Simulation summary

CoNiCu4 (R-3m) | MACE-MPA-0 (machine-learned potential) | lowest optical-branch frequency at the BZ center (negative for an imaginary mode): 45.19 1/cm
cubic lithium bismuthide | PET-OMAD-S (machine-learned potential) | lowest optical-branch frequency at the BZ center (negative for an imaginary mode): 164.7 1/cm
1T-platinum diselenide (P-3m1), biaxial ε$_{∥}$ = -3%, (0001) plane | optB88-vdW (remark: doubtful: it relaxed to a cell whose proportions differ from the given one's by over 8%) | lowest optical-branch frequency at the BZ center (negative for an imaginary mode): 168.7 1/cm
Hg$_{5}$Se$_{2}$Te$_{3}$ (I-4m2) | AM05+U | lowest optical-branch frequency at the BZ center (negative for an imaginary mode): 19.19 1/cm
MnFeCr$_{4}$S$_{8}$ (F-43m) | SevenNet-0 (machine-learned potential) (remark: not the ground state) | lowest optical-branch frequency at the BZ center (negative for an imaginary mode): 91.99 1/cm
HfZrC$_{2}$ (P4/mmm), uniaxial [001] strain of -3.6% | DFT-PBEsol | lowest optical-branch frequency at the BZ center (negative for an imaginary mode): 198.6 1/cm
Cd$_{2}$SeTe (P3m1), biaxially strained by +1.6% in the (0001) plane, cell otherwise fixed | DFT-PBEsol | lowest optical-branch frequency at the BZ center (negative for an imaginary mode): 31.47 1/cm
Li$_{2}$AgNbO$_{4}$ (P-6m2) | MACE-MPA-0 (machine-learned potential) | lowest optical-branch frequency at the BZ center (negative for an imaginary mode): -67.26 1/cm
anti-CdCl2-type cesium oxide, biaxial ε$_{∥}$ = +1.2%, (0001) plane | DFT-r2SCAN | lowest optical-branch frequency at the BZ center (negative for an imaginary mode): 51.03 1/cm | one-third of the trace of the high-frequency dielectric tensor: 3.996 | mean long-wavelength refractive index: 1.999
Sn3Si2GeS12 (P2), at 2.5 GPa | DFT-r2SCAN | lowest optical-branch frequency at the BZ center (negative for an imaginary mode): 28.68 1/cm | one-third of the trace of the high-frequency dielectric tensor: 6.309 | mean long-wavelength refractive index: 2.512
InGaSb$_{2}$ (P3m1) | DFT-PBEsol | lowest optical-branch frequency at the BZ center (negative for an imaginary mode): 30.76 1/cm
RbO$_{3}$Br (R3m) | DFT-PBE | lowest optical-branch frequency at the BZ center (negative for an imaginary mode): 64.86 1/cm
Y$_{2}$CdSe$_{4}$ (P3m1), pressurized to 0.5 GPa | SevenNet-0 (machine-learned potential) | lowest optical-branch frequency at the BZ center (negative for an imaginary mode): -25.25 1/cm
trigonal tellurium, biaxial ε$_{∥}$ = -0.75%, (11-20) plane | DFT (LDA) | lowest optical-branch frequency at the BZ center (negative for an imaginary mode): 79.16 1/cm
hafnium diselenide, nanosheet | DFT-r2SCAN | lowest optical-branch frequency at the BZ center (negative for an imaginary mode): 102.6 1/cm
Sr2AlNbO6 (P4/mmm) | MACE-MPA-0 (machine-learned potential) | lowest optical-branch frequency at the BZ center (negative for an imaginary mode): 55.95 1/cm
BaCdF2Cl2 (R-3m) | DFT-PBEsol | lowest optical-branch frequency at the BZ center (negative for an imaginary mode): -140.5 1/cm
GaLuO$_{3}$ (R-3) | DFT-PBEsol | lowest optical-branch frequency at the BZ center (negative for an imaginary mode): 120.1 1/cm
wurtzite AlP (P63mc) | DFT-PBE | lowest optical-branch frequency at the BZ center (negative for an imaginary mode): 105.3 1/cm
TaSiC$_{2}$ (P3m1) | PET-OMAD-S (machine-learned potential) | lowest optical-branch frequency at the BZ center (negative for an imaginary mode): 46.44 1/cm
LuCuNBr (P3m1), in the LuCuNI lattice | DFT-PBE | lowest optical-branch frequency at the BZ center (negative for an imaginary mode): -57.31 1/cm
LaAgZnAs$_{2}$ (P3m1), +3.6% [1-100]/[0001] shear strain | DFT-PBEsol | lowest optical-branch frequency at the BZ center (negative for an imaginary mode): 54.28 1/cm
orthorhombic perovskite barium titanate, biaxial ε$_{∥}$ = +3%, (001) plane | DFT-PBEsol | lowest optical-branch frequency at the BZ center (negative for an imaginary mode): -235.8 1/cm | one-third of the trace of the high-frequency dielectric tensor: 5.987 | mean long-wavelength refractive index: 2.447; vs expt.: unstrained BaTiO3 (P4mm): electronic permittivity 5.76 (approximate, square of visible refractive index 2.4); unstrained BaTiO3 (orthorhombic, Amm2): refractive index 2.395 (at 589 nm, least principal value)
CdMg$_{3}$Sn$_{2}$O$_{8}$ (Imm2) | MACE-MPA-0 (machine-learned potential) | lowest optical-branch frequency at the BZ center (negative for an imaginary mode): 110.1 1/cm